DFT results

Calculations on the reaction O-[C3H9Si]* + HfCl4 → O-HfCl3* + [C3H9Si]Cl at a full inhibitor layer of (dimethylamino)trimethylsilane (bound by SiMe3(NMe2) + H* → SiC3H9* + C2H7N; 3.0 per nm²) on hydroxylated m-ZrO2(-111) with 4.5 bridging OH/nm² (surface cell area 1.33 nm²) with optB88-vdW//r²SCAN+rVV10 (remark: not checked against measurements; the top may be a constrained point on the way into the layer) yield a transition-state energy referenced to the reactants at infinite separation of 0.48 eV.

Calculations on the reaction O-H* + butanal → O-(butanal·H)* on a-Al2O3 slab with 7.2 surface OH per nm² (surface cell area 1.11 nm²) with HSE06-D3(BJ)//r²SCAN+rVV10 (remark: r2SCAN+rVV10 missed its lab check on barriers; one patch of a glass that a learned potential made; other bonds change too; the slab has a lower form) yield a transition-state energy referenced to the reactants at infinite separation of -0.13 eV.

With rev-vdW-DF2//r²SCAN+rVV10, we obtain for the reaction RuCp2 → C10H9Ru* + H* (by C-H scission; RuCp2 = bis(cyclopentadienyl)ruthenium) at a full inhibitor layer of butanethiol (bound by BuSH → C4H9S* + ½ H2; 6.1 per nm²), less one molecule per cell, on bare Cu(111) (1.48 nm² cell) (remark: not checked against measurements) a transition-state energy referenced to the reactants at infinite separation of 2.19 eV, an activation barrier relative to the adsorbed state of 2.32 eV, a shift of the transition-state energy by the inhibitor, inhibited less uninhibited surface, each at its best site of 1.72 eV and an E(adsorbed products) − E(separated reactants) of 1.74 eV.

Calculations on the reaction Ru(tmm)(CO)3 → Ru(tmm)(CO)2* + CO (Ru(tmm)(CO)3 = tricarbonyl(trimethylenemethane)ruthenium) at a full inhibitor layer of acetylacetone (enol) (bound by Hacac + OH* → C5H7O2* + H2O; 2.0 per nm²) on amorphous TiO2 with 4.1 OH per nm² (1.46 nm² cell) with HSE06-D3(BJ)//r²SCAN+rVV10 (remark: not checked against measurements; an unconfirmed saddle; one patch of a glass that a learned potential made) yield a transition-state energy referenced to the reactants at infinite separation of 1.19 eV, an activation barrier relative to the adsorbed state of 2.12 eV and a shift of the transition-state energy by the inhibitor, inhibited less uninhibited surface, each at its best site of 0.38 eV.

With optB88-vdW//r²SCAN+rVV10, we obtain for the reaction Mo(MeCp)(CO)2(NO) → O* + C8H7MoNO2* (Mo(MeCp)(CO)2(NO) = dicarbonyl(methylcyclopentadienyl)(nitrosyl)molybdenum) at a full inhibitor layer of bis(dimethylamino)dimethylsilane (bound by SiMe2(NMe2)2 → SiC4H12N* + C2H6N*; 1.1 per nm²), less one molecule per cell, on bare TiN(100) (1.78 nm² cell) (remark: not checked against measurements; an unconfirmed saddle; its electronic state is in doubt) a transition-state energy referenced to the reactants at infinite separation of -2.30 eV, an activation barrier relative to the adsorbed state of 0.47 eV and a shift of the transition-state energy by the inhibitor, inhibited less uninhibited surface, each at its best site of -0.19 eV.

Calculations on the reaction O-H* + Ru(acac)3 → O-Ru(acac)2* + Hacac (Ru(acac)3 = tris(acetylacetonato)ruthenium) at a full inhibitor layer of acetic acid (bound by AcOH + OH* → C2H3O2* + H2O; 0.7 per nm²) on methylated amorphous SiO2 (a model of SiOCH), with 2.8 Si-CH3 and 1.4 OH per nm² (1.45 nm² cell) with rev-vdW-DF2//r²SCAN+rVV10 (remark: not checked against measurements; one patch of a glass that a learned potential made; the slab may have a lower form) yield a transition-state energy referenced to the reactants at infinite separation of 1.39 eV, an E(adsorbed products) − E(separated reactants) of 0.25 eV and a ΔE_rxn (separated reactants → separated products) of 1.51 eV.

Calculations on the reaction [C6H17N2Si]* + Ru(EtCp)(NC4H4) → EtCp* + [C6H17N2Si]Ru(NC4H4)* (Ru(EtCp)(NC4H4) = (ethylcyclopentadienyl)(pyrrolyl)ruthenium) at a full inhibitor layer of bis(dimethylamino)dimethylsilane (bound by SiMe2(NMe2)2 → SiC6H17N2* + ½ H2; 1.9 per nm²) on bare Ru(0001) slab (surface cell area 1.57 nm²) with r²SCAN+rVV10 (remark: not checked against measurements; from a constrained structure, not a true saddle) yield a transition-state energy referenced to the reactants at infinite separation of 3.53 eV and an activation barrier relative to the adsorbed state of 4.29 eV.

With optB88-vdW//r²SCAN+rVV10, we obtain for the reaction Hf(NMe2)4 → C8H23HfN4* + H* (by C-H scission; Hf(NMe2)4 = tetrakis(dimethylamido)hafnium) at a full inhibitor layer of acetic acid (bound by AcOH → C2H3O2* + ½ H2; 6.8 per nm²), less one molecule per cell, on bare Co(0001) slab (surface cell area 1.47 nm²) (remark: not checked against measurements; an unconfirmed saddle) a transition-state energy referenced to the reactants at infinite separation of 0.51 eV and an activation barrier relative to the adsorbed state of 1.50 eV.